F-43m SiGe(110) on P63/mmc CuScO2(11-20); r²SCAN+rVV10; interface separation energy 1.50 J/m²; closest atomic contact across the interface 1.70 Å; interface dipole Δ 2.12 eV
Yb3Si5 on InGaP2(110); DFT (r2SCAN); interfacial energy -0.25 J/m²
I4̄2d CuGaTe₂(103) with a P6̄2m TaN(101̄0) overlayer; r²SCAN+rVV10 (remark: this method failed a lab check: work of separation); interface separation energy 2.24 J/m²
P4₂/mnm SnO₂(100) with a P6₃/mmc GaSe(0001) overlayer; r²SCAN+rVV10; interface separation energy 0.32 J/m²; closest atomic contact across the interface 3.09 Å; interface dipole Δ -0.80 eV
Ru(0001) on a berlinite-type GaPO₄(011̄2) substrate; r²SCAN+rVV10 with HSE06 band edges; n-type SBH 2.09 eV
amorphous Sc0.6Zr0.4O1.46N0.16 on GaN; r²SCAN with hybrid band edges (remark: a learned potential made the glass; this method failed a lab check: barrier for electrons); conduction-edge offset (Sc₀.₆Zr₀.₄O₁.₄₆N₀.₁₆ relative to GaN) 1.455 eV
Au(111) on an In₂O₃(011̄2) (corundum type) substrate; r²SCAN+rVV10; metal–substrate distance 2.27 Å
crystalline Ru₃Nb gate on amorphous HfO₂; DFT (r2SCAN) (remark: a learned potential made the glass; this method failed its lab check); effective metal work function 4.321 eV